First-principles data

Compound & Space group & Case & Method & Remark & Result \\
\hline
monoclinic HfO2 & P21/c & P on O's site, threefold O site, charge +5, P relaxed off the site, like an interstitial beside a vacancy, no free-carrier scattering, averaged over directions & r2SCAN + T-matrix and Boltzmann transport & this method missed its lab check on dopants that give free carriers; the defect's scattering is probably a little low; the host's anharmonic force constants fit less well than usual & lattice thermal conductivity at 300 K (1e17 defects/cm³) 13.0 W/(m K); lattice thermal conductivity at 300 K (1e18 defects/cm³) 12.9 W/(m K); lattice thermal conductivity at 300 K (1e19 defects/cm³) 12.2 W/(m K); lattice thermal conductivity at 300 K (1e20 defects/cm³) 8.76 W/(m K); lattice thermal conductivity at 300 K (1e21 defects/cm³) 3.99 W/(m K) \\
4H-SiC & - & substitutional Ni impurity at the C site (Ni_C), 4H polytype, C k site, charge state +2, off-site Ni resembling an interstitial-vacancy pair, free-carrier scattering neglected, defect concentration 1×10²⁰ cm⁻³, directionally averaged & PBEsol (partly with r2SCAN force constants) + T-matrix and Boltzmann transport & the same calculation in r2SCAN missed its lab check on dopants that give free carriers; from a small supercell, whose images affect the defect strongly & lattice thermal conductivity at 300 K (with only the defect's mass change) 221 W/(m K) \\
AlN & - & substitutional Pb impurity at the Al site (Pb_Al), q = +1, without phonon-carrier scattering, orientational average & HSE06 (partly with r2SCAN force constants) + T-matrix and Boltzmann transport & the same calculation in r2SCAN missed its lab check on dopants that give free carriers; the defect's scattering is probably a little low; from a small supercell, whose images affect the defect strongly & lattice thermal conductivity at 300 K (1e17 defects/cm³) 336 W/(m K); lattice thermal conductivity at 300 K (1e18 defects/cm³) 313 W/(m K); lattice thermal conductivity at 300 K (1e19 defects/cm³) 243 W/(m K); lattice thermal conductivity at 300 K (1e20 defects/cm³) 115 W/(m K); lattice thermal conductivity at 300 K (1e21 defects/cm³) 28.5 W/(m K) \\
zinc-blende GeSi & - & substitutional Mg impurity at the Ge site (Mg_Ge), ordered supercell, q = 0, 2 unpaired spins & HSE06 (partly with r2SCAN force constants) + T-matrix and Boltzmann transport & the same calculation in r2SCAN missed its lab check; leaves out scattering by the defect's spin or reorientation; the change in the bonds probably reaches beyond the atoms calculated; rough, as its electronic state depends on the k-points; the real, disordered material conducts heat much less well & lattice thermal conductivity at 300 K (1e17 defects/cm³) 132 W/(m K); lattice thermal conductivity at 300 K (1e18 defects/cm³) 127 W/(m K); lattice thermal conductivity at 300 K (1e19 defects/cm³) 97.6 W/(m K); lattice thermal conductivity at 300 K (1e20 defects/cm³) 45.2 W/(m K); lattice thermal conductivity at 300 K (1e21 defects/cm³) 14.9 W/(m K) \\
GaP & - & substitutional C impurity at the P site (C_P), charge state -1, free-carrier scattering neglected & r2SCAN + T-matrix and Boltzmann transport & this method missed its lab check on dopants that give free carriers; the defect's scattering is probably a little low & lattice thermal conductivity at 300 K (1e17 defects/cm³) 104 W/(m K); lattice thermal conductivity at 300 K (1e18 defects/cm³) 103 W/(m K); lattice thermal conductivity at 300 K (1e19 defects/cm³) 100 W/(m K); lattice thermal conductivity at 300 K (1e20 defects/cm³) 79.5 W/(m K); lattice thermal conductivity at 300 K (1e21 defects/cm³) 39.7 W/(m K) \\
InP & - & interstitial Ni atom (Ni_i), charge q = 0, n_def = 1×10²⁰ cm⁻³ & PBEsol (partly with r2SCAN force constants) + T-matrix and Boltzmann transport & the same calculation in r2SCAN missed its lab check & lattice thermal conductivity at 300 K (free paths limited by boundaries to 20 nm) 3.25 W/(m K); lattice thermal conductivity at 300 K (free paths limited by boundaries to 100 nm) 6.32 W/(m K); lattice thermal conductivity at 300 K (free paths limited by boundaries to 1000 nm) 11.4 W/(m K) \\
rutile SnO2 & P42/mnm & substitutional Ge impurity at the Sn site (Ge_Sn), charge state 0, defect concentration 1×10²⁰ cm⁻³, orientational average & r2SCAN + T-matrix and Boltzmann transport & this method missed its lab check & lattice thermal conductivity at 300 K (free paths limited by boundaries to 20 nm) 11.2 W/(m K); lattice thermal conductivity at 300 K (free paths limited by boundaries to 100 nm) 21.4 W/(m K); lattice thermal conductivity at 300 K (free paths limited by boundaries to 1000 nm) 33.9 W/(m K) \\
rhombohedral GaInZnO4 & R3m & substitutional P impurity at the Ga site (P_Ga), ordered structure, charge state +2, phonon-carrier scattering neglected, defect concentration 1×10²⁰ cm⁻³, directionally averaged & PBEsol (partly with r2SCAN force constants) + T-matrix and Boltzmann transport & the same calculation in r2SCAN missed its lab check on dopants that give free carriers; the defect's scattering is probably a little low; the real, disordered material conducts heat much less well & lattice thermal conductivity at 300 K (with only the defect's force-constant change) 20.0 W/(m K) \\
β-Si3N4 & P63/m & interstitial O, neutral, 1e20 defects/cm³, averaged over directions & PBEsol (partly with r2SCAN force constants) + T-matrix and Boltzmann transport & the same calculation in r2SCAN missed its lab check; this method makes the pure crystal's conductivity far too high & lattice thermal conductivity at 300 K (with only the defect's force-constant change, as if it had no mass) 128 W/(m K) \\
wurtzite ZnO & P63mc & vacancy on O's site, neutral, 1e20 defects/cm³, averaged over directions & r2SCAN + T-matrix and Boltzmann transport & this method missed its lab check; a lower structure may have been missed; this charge state may not be the stable one & lattice thermal conductivity at 300 K (free paths limited by boundaries to 20 nm) 9.09 W/(m K); lattice thermal conductivity at 300 K (free paths limited by boundaries to 100 nm) 15.9 W/(m K); lattice thermal conductivity at 300 K (free paths limited by boundaries to 1000 nm) 24.6 W/(m K) \\
C & Fd-3m & interstitial Co, charge -1, no free-carrier scattering & r2SCAN + T-matrix and Boltzmann transport & this method missed its lab check on dopants that give free carriers & lattice thermal conductivity at 300 K (1e17 defects/cm³) 2310 W/(m K); lattice thermal conductivity at 300 K (1e18 defects/cm³) 2100 W/(m K); lattice thermal conductivity at 300 K (1e19 defects/cm³) 1270 W/(m K); lattice thermal conductivity at 300 K (1e20 defects/cm³) 391 W/(m K) \\
GaN & - & substitutional In impurity at the Ga site (In_Ga), charge state 0, defect concentration 1×10²⁰ cm⁻³, orientational average & HSE06 (partly with r2SCAN force constants) + T-matrix and Boltzmann transport & the same calculation in r2SCAN missed its lab check & lattice thermal conductivity at 300 K (with only the defect's mass change) 173 W/(m K); lattice thermal conductivity at 300 K (with only the defect's force-constant change) 201 W/(m K) \\
Si & - & Tl at a substitutional site (Tl_Si), charge state -1, free-carrier scattering neglected & HSE06 (partly with r2SCAN force constants) + T-matrix and Boltzmann transport & the same calculation in r2SCAN missed its lab check on dopants that give free carriers & lattice thermal conductivity at 300 K (1e17 defects/cm³) 171 W/(m K); lattice thermal conductivity at 300 K (1e18 defects/cm³) 159 W/(m K); lattice thermal conductivity at 300 K (1e19 defects/cm³) 126 W/(m K); lattice thermal conductivity at 300 K (1e20 defects/cm³) 60.6 W/(m K) \\
MgO & - & substitutional Li impurity at the Mg site (Li_Mg), charge state -1, free-carrier scattering neglected & HSE06 (partly with r2SCAN force constants) + T-matrix and Boltzmann transport & the same calculation in r2SCAN missed its lab check on dopants that give free carriers; the defect's scattering is probably a little low & lattice thermal conductivity at 300 K (1e17 defects/cm³) 54.9 W/(m K); lattice thermal conductivity at 300 K (1e18 defects/cm³) 54.8 W/(m K); lattice thermal conductivity at 300 K (1e19 defects/cm³) 54.3 W/(m K); lattice thermal conductivity at 300 K (1e20 defects/cm³) 50.2 W/(m K); lattice thermal conductivity at 300 K (1e21 defects/cm³) 34.8 W/(m K) \\
alpha-Al2O3 & - & substitutional C impurity at the O site (C_O), orientationally averaged, 1×10²⁰ cm⁻³ defects in the +4 charge state, C displaced on relaxation into an interstitial–vacancy-like pair, without phonon–carrier scattering & PBEsol (partly with r2SCAN force constants) + T-matrix and Boltzmann transport & the same calculation in r2SCAN missed its lab check on dopants that give free carriers; the defect's scattering is probably a little low & lattice thermal conductivity at 300 K (free paths limited by boundaries to 20 nm) 8.92 W/(m K); lattice thermal conductivity at 300 K (free paths limited by boundaries to 100 nm) 13.3 W/(m K); lattice thermal conductivity at 300 K (free paths limited by boundaries to 1000 nm) 19.4 W/(m K) \\
zinc-blende GaAs & F-43m & Au on Ga's site, charge -2, no free-carrier scattering, 1e20 defects/cm³ & PBEsol (partly with r2SCAN force constants) + T-matrix and Boltzmann transport & the same calculation in r2SCAN missed its lab check on dopants that give free carriers; the defect's scattering is probably a little low; from a small supercell, whose images affect the defect strongly & lattice thermal conductivity at 300 K (free paths limited by boundaries to 20 nm) 4.77 W/(m K); lattice thermal conductivity at 300 K (free paths limited by boundaries to 100 nm) 8.83 W/(m K); lattice thermal conductivity at 300 K (free paths limited by boundaries to 1000 nm) 13.7 W/(m K) \\